DFT results

We ran rev-vdW-DF2 on the band of the antisymmetric Si-H stretch of SiH3 bonded to Si (one mode per cell) at the reacting site after the step SiH3Cl(g) → SiH3* + Cl* (at two bonded surface atoms (bare Si and bare Si)) on otherwise hydrogen-terminated Si(110) surface (cell area 1.3 nm²) (remark: not checked against measurements; the product may have lower forms) and found that its infrared intensity I⊥ (per cell, field perpendicular to the surface plane) is 5.7 km/mol.
We ran r²SCAN+rVV10 on the band of the C-C stretch of CH bonded to two C and Hf (mixed with the bend of CH bonded to two C and Hf; C-C stretch of CH3 bonded to C; the 3rd highest in wavenumber of 3 such; 2 modes per cell) at the reacting site after the step O-H* + Hf(MeCp)2Me(OMe) → O-Hf(MeCp)2(OMe)* + CH4 on alpha-cristobalite SiO2 (101) surface carrying 4.9 × 10¹⁴ single silanols/cm² (cell area 1.6 nm²) (remark: not checked against measurements; the product may have lower forms) and found that its infrared intensity I⊥ (per cell, field perpendicular to the surface plane) is 0.1 km/mol.
When the band of the bend of AsH bonded to three Al (the lower in wavenumber of 2 such; one mode per cell) at the reacting site after the step AsH2C(CH3)3(g) → AsHC(CH3)3* + H* (at two bonded surface atoms (bare Al and bare As)) on clean AlAs(110) (1.4 nm² cell) is calculated with rev-vdW-DF2 (remark: not checked against measurements; the product may have lower forms), the infrared intensity I⊥ (per cell, field perpendicular to the surface plane) is 0.0 km/mol.
We ran GGA-PBEsol on the band of the symmetric Si-C stretch of CH3 bonded to Si (one mode per cell) at the reacting site after the step C-H* + SiMe3(NMe2) → C-SiMe3* + HNMe2 on (111)-oriented diamond with hydrogen termination (one H per topmost C) (cell area 0.9 nm²) (remark: not checked against measurements; the product may have lower forms) and found that its infrared intensity I⊥ (per cell, field perpendicular to the surface plane) is 5.9 km/mol.